DFT results

We ran hybrid DFT (HSE06) on t-CPPD (Ca2P2O7·2H2O) and found that its calculated band-gap energy is 7.13 eV.
We ran DFT (r2SCAN) on cubic Ca3Rh4Ge13 (100) [Pm-3n, no. 223] and found that its surface formation energy is 0.88 J m-2.
We ran r2SCAN+U on a (01-12)-oriented surface of pyrophanite (manganese titanate) and found that its surface formation energy is 1.18 J m-2.
When tetragonal ZnZrN2 [I4_1/amd, no. 141] is calculated with DFT (r2SCAN), the calculated band-gap energy is 1.15 eV.